Simulation summary

H-transfer step from adsorbed NHN to the Ru(10-15) surface, NHN* → N2* + H*
functional: RPBE//rev-vdW-DF2
ETS − EIS, with the adsorbed reactant as initial state: 1.07 eV